{"formula": "Cs3RbLi2BiAs", "sg": "P3m1", "xc": "DFT (r2SCAN)", "density [g/cm³]": 3.950, "mean distance to the nearest neighbour [Å]": 3.363, "lattice constant a [Å]": 5.250, "lattice constant c [Å]": 13.77, "mean distance from the Li site to its first shell of neighbours [Å]": 3.318}
{"formula": "ZrPt4S4Se6", "sg": "P3m1", "xc": "DFT (LDA)", "density of states within about 0.4 eV of the Fermi level [states/eV per atom]": 0.179}
{"formula": "Ga2Al3P5", "sg": "R3m", "xc": "PET-OMat-S (machine-learned potential)", "volume [Å³ per atom]": 20.9}
{"formula": "Pt2FeNi2Si2", "sg": "C2/m", "case": "spins parallel", "xc": "HISS", "remark": "doubtful: the cells may be in different spin or electronic states, so their differences needn't come from the stated change", "net moment [μB per atom]": 0.46}